crystal  symmetry  theory  Drude plasma energy ħΩ_p [eV]  RMS Fermi velocity [×10⁵ m/s]  interconnect figure of merit ρλ [×10⁻¹⁶ Ω m²]  lowest plasma frequency ωp [eV]  ωp,max [eV]  electrical resistivity times electron mean free path (ρ·λ) for transport along the best axis [×10⁻¹⁶ Ω m²]
La₂ON  P3̄m1  r2SCAN meta-GGA  3.35  4.13  18.4  2.74  4.33  10.7
Rh2SnAs  Pmn21  r2SCAN meta-GGA  3.35  6.31  28.6  2.15  4.63  15.6
Rh₃ZrMg₂  P4/mmm  r2SCAN meta-GGA  4.44  6.39  17.3  4.18  4.92  14.9
ScTe  P-6m2  r2SCAN+rVV10  2.28  3.98  38.8  2.21  2.44  34.2
AgPd₄Mg₅  P4/mmm  r2SCAN meta-GGA  6.69  8.91  10.4  6.35  6.86  9.43
Sc₅SbTe₅  C2/m  r2SCAN+rVV10  3.08  4.96  26.9  2.71  3.33  23.7
Ga₅Au₂Mg₅  C2/m  r2SCAN meta-GGA  6.03  9.60  13.7  5.20  6.62  11.5
AuMo₄V₅  P4/mmm  r2SCAN meta-GGA  4.47  4.26  11.8  3.38  4.92  9.69